HSE06 run on amorphous InGaZnO4 containing one interstitial O2 molecule, at a site beside a void where it rests at charge 0 as a triplet O2 molecule, with O bonded to no metal, and O bonded to Zn at 2.46 Å, Fermi level at the conduction band minimum, against O2 gas (remark: a learned potential made the glass; not checked against measurements, and a related check on crystals missed; without dispersion; one site in one model) finished: formation energy (charge 0) = 1.30 eV, formation energy (charge -1) = 0.04 eV, formation energy (charge -2) = -0.24 eV
harmonic transition-state theory on rev-vdW-DF2 run on reaction Ni(tmeda)(C2H5)Cl* → Ni(tmeda)(C2H4)Cl* + H* on Al/Ni-terminated NiAl(110), tmeda: tetramethylethylenediamine (remark: this method missed its lab check on barriers) finished: log10 of the forward rate constant in s⁻¹ (200 °C) = -1.2, log10 of the forward rate constant in s⁻¹ (300 °C) = 1.2, log10 of the forward rate constant in s⁻¹ (400 °C) = 2.8
HSE06 ΔSCF on r²SCAN geometries run on a-InGaZnO (In:Ga:Zn = 1:3:6), Ga atom (with a share of the trapped electrons; neighbours O at 1.90, 1.92 and 1.92 Å; nearest metal Zn at 2.45 Å; 1.6 Å from the defect) at an O vacancy (charge 0; the missing O was bonded to 1 Ga and 2 Zn; nearest metals Zn at 1.6 Å, Ga at 1.6 Å, Zn at 2.2 Å, Zn at 2.6 Å and Ga at 3.3 Å) (remark: not checked against measurements; a learned potential made the glass) finished: core-level Ga 2p binding-energy shift (relative to its element's mean in the defect-free film) = -0.51 eV
scalar-relativistic Hartree-Fock run on an isolated pair of neutral Si and Ru atoms, lowest electronic state found, spin-unrestricted (remark: unlike r2SCAN's) finished: net number of unpaired spins (0.4 Å apart) = 2, net number of unpaired spins (0.45 Å apart) = 2, net number of unpaired spins (1 Å apart) = 2, net number of unpaired spins (1.3 Å apart) = 2, net number of unpaired spins (1.4 Å apart) = 2
rev-vdW-DF2 run on MoCl5* dissociation to MoCl4* + Cl* on NH/Mo(110) with 10.7 NH species/nm², 1.12 nm² cell (remark: the barrier may be too high, as the path starts above the reactants' lowest state; the layer rearranges into a higher form than its reference, and a lower one may exist) finished: Mo-Cl distance in the transition state (breaking bond) = 2.69 Å, magnitude of the transition state's imaginary frequency (rigid slab) = 52 cm-1, net Bader charge on the adsorbate in the transition state = -1.51 e, zero-point correction to the forward barrier = -0.01 eV
CCSD(T)//ωB97X-D3(BJ) run on the gas-phase dissociative ionization e⁻ + Te(CF3)Cl → TeCl⁺ + CF3 + 2 e⁻ (remark: not checked against measurements) finished: thermochemical threshold energy at 0 K = 10.92 eV
rev-vdW-DF2 run on bare Ru(0001), ordered monolayer of the carboxylic acid C12H24O2 (R-COOH → RCOO* + ½ H2, R = undecyl) (remark: not checked against measurements; a small difference, which magnifies errors) finished: reaction energy per added molecule (on going from 3.97 to 4.54 per nm², negative if favourable) = -3.1 eV, reaction energy per added molecule (on going from 4.54 to 5.29 per nm², negative if favourable) = -1.3 eV
r²SCAN+rVV10 run on a-SiO2 after densification, one H2 molecule, at one cell's bottleneck, in a ring of 6 Si and 6 O atoms, centred 1.82 Å from the nearest atom of the undisturbed glass, closest contact H to O 2.25 Å (remark: the glass is a bond-switching model) finished: length of the hop over the barrier = 4.3 Å, largest net move of an atom of the glass in the hop over the barrier = 0.4 Å, barrier of that single hop from its shallower side (at coarser settings) = 0.30 eV, barrier of that single hop from its deeper side (at coarser settings) = 0.39 eV
RPA+rSE@PBEsol//r²SCAN+rVV10 run on H2O on 4H-SiC(0001) terminated by one OH group per surface Si atom, coverage 1.02 per nm², intact (remark: not checked against measurements; an idealized termination) finished: adsorption energy (negative if bound) = -0.44 eV
LAK run on Ru2SrAs2 (I4/mmm), r2SCAN structure finished: mean Fermi velocity = 5.71 ×10⁵ m/s
LAK on r²SCAN geometries run on a-InGaZnO (In:Ga:Zn = 2:1:1), Zn atom (bonded to 4 O; 3.84 Å from the defect) at an O vacancy (charge 0; the missing O was bonded to 2 In and 2 Zn; nearest metals In at 1.3 Å, In at 1.8 Å, Zn at 2.3 Å, Zn at 2.7 Å and Ga at 3.5 Å) (remark: such values missed their lab check; a learned potential made the glass; includes a lasting rearrangement of the glass; the sign means little, as η is near 1) finished: quadrupole coupling C_Q of ⁶⁷Zn = 16.9 MHz
PBEsol run on W (Im-3m), randomly placed interstitial H atoms, 3.0 per 100 lattice sites finished: density = 19.6 g/cm³, volume change from the perfect crystal with as many sites (uncertain by 0.5 points or more) = 0.5 %
LAK on r²SCAN geometries run on non-crystalline In-Zn oxide of metal composition In:Zn = 2:1, O atom (bonded to 4 In; 3.53 Å from the defect) at interstitial H (charge +1; as a hydroxyl; nearest metals Zn at 2.3 Å, In at 2.6 Å, In at 2.7 Å, In at 2.8 Å and In at 2.8 Å) (remark: such values missed their lab check; a learned potential made the glass) finished: quadrupole coupling C_Q of ¹⁷O = -1.77 MHz
HSE06 run on O vacancy near the monoclinic-HfO2(001)/amorphous-SiO2 interface, 3.4 Å into the monoclinic HfO2 from interface 1, at a site bonded to 3 Hf (remark: one site in one model) finished: net spin moment (charge state -2) = 0.00 μB, shortest distance across the vacancy, Hf-Hf (charge state -2) = 3.14 Å
optB88-vdW//rev-vdW-DF2 run on NH2(ads) → NH(ads) + H(ads) on Al-terminated RuAl(100) (remark: not checked against measurements) finished: reaction energy (each species adsorbed separately) = 0.58 eV
r²SCAN ΔSCF on r²SCAN+rVV10 geometries run on bare NiSi(010), in the setting Pnma, whose b is the shortest axis, N atom (in C3H10AlN; bonded to 3 C and Al) of reacted AlH3(NMe3) (split into C3H11AlN (on Ni and Si) and H (on Si)), coverage 0.89 per nm² (remark: its lab check passed, but had no case like this; the thin slab distorts; the surface is metastable, as it has a lower form; other products may be lower; the hole is probably overscreened in this small cell) finished: core-level N 1s binding energy (from the Fermi level, calibrated to one measured line) = 401.42 eV
HSE06//r²SCAN+rVV10 run on Si(111), with one H on each top Si atom, after adsorbing 0.9 HF per nm², 1.15 nm² cell (remark: a rebuilt layer, which a real surface needn't reach; r2SCAN+rVV10 missed its lab check on level shifts) finished: shift of the vacuum level from the unmodified surface (against the potential deep in the slab) = 0.41 eV
r²SCAN on PBEsol geometries run on Ti5Si3 in amorphous form, melt-quenched (remark: a learned potential made the glass) finished: density of states at the Fermi level = 0.78 states/(eV atom), energy above the P63/mcm crystal = 0.290 eV/atom
scalar-relativistic r²SCAN run on an isolated pair of neutral Rb and Pb atoms, lowest electronic state found, head-on collision, by centre-of-mass energy (remark: not checked against measurements; lacks spin-orbit coupling, which matters here) finished: distance of closest approach (at 1 eV) = 2.443 Å, distance of closest approach (at 3 eV) = 2.241 Å, distance of closest approach (at 10 eV) = 1.909 Å, distance of closest approach (at 30 eV) = 1.591 Å, distance of closest approach (at 100 eV) = 1.256 Å
LC-ωPBE-D3(BJ)/SMD//B3LYP-D4 run on H2O2-induced oxidation in water of the Ge–Si linkage in a GeH(SiH3)2–SiH3 cluster representing SiGe, 3 further explicit waters, etchant at 1 mol/L, one-step oxidation (remark: this method missed its lab check; ωB97M-V's barriers for Ge and SiGe are far above those from measured etch rates) finished: Gibbs energy barrier at 25 °C (largest rise from the reactants or any minimum reached first) = 148.4 kJ/mol, log10 of the Eyring rate per bond in s⁻¹ (25 °C, 1 mol/L of etchant) = -13.2
HSE06 run on anosovite-type Ta3N5, F(i) center (remark: a lower state may be missing; the guest may have taken a host atom's site; this method missed its lab check) finished: highest stable charge = 3 e
RPBE//rev-vdW-DF2 run on decomposition of adsorbed Al(C2H5)F to adsorbed AlF and adsorbed C2H5 on Al/Rh-terminated RhAl(110) finished: activation barrier from the adsorbed reactant = 0.83 eV
rev-vdW-DF2 run on Al(acac) adsorbed on Rh(211), acac: acetylacetonate (remark: this method missed its lab check) finished: formation energy (against Al(s), CH4(g), H2O(g) and H2(g)) = 0.66 eV
a collision-limit estimate on ωB97M-V//PBE0-D3(BJ) run on gas-phase reaction LaCl2(OEt) → LaCl2 + OEt (remark: not checked against measurements) finished: log10 of an upper bound on the high-pressure rate constant in s⁻¹ (200 °C) = -35.6, log10 of an upper bound on the high-pressure rate constant in s⁻¹ (300 °C) = -26.1, log10 of an upper bound on the high-pressure rate constant in s⁻¹ (400 °C) = -19.4
RPBE//rev-vdW-DF2 run on reaction Zr(cyclo[CCHCHCHCH])(N(CH3)2)3* → Zr(N(CH3)2)3* + cyclo[CCHCHCHCH]* on Si-terminated ZrSi2(021) (axes c < a < b) finished: activation barrier from the adsorbed reactant = 1.32 eV
r²SCAN+SOC run on BaCu8As4 (I4/m), r2SCAN structure finished: product ρλ of resistivity and mean free path (constant mean free path, along a) = 38.9 ×10⁻¹⁶ Ω m², product ρλ of resistivity and mean free path (constant mean free path, along c) = 12.6 ×10⁻¹⁶ Ω m², product ρλ of resistivity and mean free path (constant mean free path, from the conductivity's mean over directions) = 23.0 ×10⁻¹⁶ Ω m²
HSE06 (partly with r²SCAN force constants) + T-matrix and Boltzmann transport run on beta-Si3N4 (P63/m), Sb on Si's site, charge +1, no free-carrier scattering, 1e20 defects/cm³, averaged over directions (remark: the same calculation in r2SCAN missed its lab check on dopants that give free carriers; the defect's scattering is probably a little low; may not be converged in the phonon mesh; this method makes the pure crystal's conductivity far too high; a defect's relative effect may be much too large) finished: reduction of the lattice thermal conductivity at 300 K = 65 %
LAK + Boltzmann transport with a constant mean free path run on CaPdSi (P21/c), r2SCAN structure, axes b < a < c (remark: the same calculation in r2SCAN missed its lab check; a component's sign depends on the scattering that is assumed) finished: ordinary weak-field Hall coefficient at 295 K (negative if electron-like) (averaged over directions) = 1.53 ×10⁻¹⁰ m³/C
r²SCAN+rVV10 on rev-vdW-DF2 geometries run on hydroxylated α-Al2O3(0001) (15.3 bridging OH/nm²), ordered monolayer of the aminosilane C6H17NSi (O-H* + R-SiMe2(NMe2) → O-SiMe2R* + HNMe2, R = ethyl), 2.56 molecules per nm², 2 per cell (remark: this kind of calculation missed its lab check; such changes were mostly too negative) finished: change in work function on coating (the step in the vacuum level, with no band bending) = 0.38 eV
r²SCAN+rVV10 run on tetragonal (P42/nmc) ZrO2 co-doped with Y on 12.5% and Si on 6.25% of the cation sites, with compensating vacancies on 3.12% of the O sites, stress-free, one quasi-random Zr26Y4Si2O62 cell (remark: not checked against measurements) finished: shortest edge of the pseudocubic cell = 5.109 Å, middle edge of the pseudocubic cell = 5.142 Å, longest edge of the pseudocubic cell = 5.148 Å
r²SCAN run on a-InGaZnO (In:Ga:Zn = 2:1:3), H atom (neighbours Ga at 1.58 Å (which has 3 O), Ga at 1.97 Å (5 O); nearest O at 2.42 and 2.56 Å) at interstitial H (charge -1; as H on metal; nearest metals Ga at 1.6 Å, Ga at 2.0 Å, Zn at 2.6 Å, Zn at 3.1 Å and In at 3.3 Å) (remark: such values missed their lab check, which had only other elements; a learned potential made the glass; usually not the lowest form at this charge) finished: quadrupole coupling C_Q of ²H = 0.091 MHz, field-gradient asymmetry η = 0.04
LAK with a full core hole on r²SCAN geometries run on non-crystalline In-Zn oxide of metal composition In:Zn = 1:3, O atom (neighbours Zn at 1.94 Å (which has 4 O), Zn at 1.98 Å (4 O), Zn at 1.99 Å (5 O), Zn at 2.15 Å (4 O); 3.55 Å from the defect) at an O vacancy (charge 0; the missing O was bonded to 4 Zn; nearest metals Zn at 1.5 Å, Zn at 1.9 Å, Zn at 2.2 Å, Zn at 2.3 Å and Zn at 3.3 Å), 1 eV broadening, energy scale calibrated to ZnO's measured peak (remark: not checked against measurements; a learned potential made the glass; includes a lasting rearrangement of the glass) finished: peak cross-section of the O K-edge absorption (1st of 3 peaks) = 1.12 Mb, peak cross-section of the O K-edge absorption (2nd of 3 peaks) = 0.76 Mb, peak cross-section of the O K-edge absorption (3rd of 3 peaks) = 0.39 Mb